Computed values

[HISS] zincblende SiGe, manganese in an interstitial position, alloy with ordered site occupancy, spin-only moment 4 μ_B at charge state +1, 3 μ_B at charge state 0 (remark: the spin is unsure; one charge would lose its carrier to a band; such values missed their lab check): vertical photoionization energy for electron emission from charge state 0 = 0.08 eV, vertical emission energy for recombination of a valence band hole with the defect in charge state 0 = 1.27 eV